DFT-PBEsol predicts that In5GaAs4Sb2 (Pmm2) has a formation energy per atom of -0.1 eV atom⁻¹.
DFT-PBEsol predicts that InGa3N3Sb (Cm) (on the lattice of InAl3N3Sb) has a N(E) within ~0.2 eV of EF of 0.387 states/eV per atom.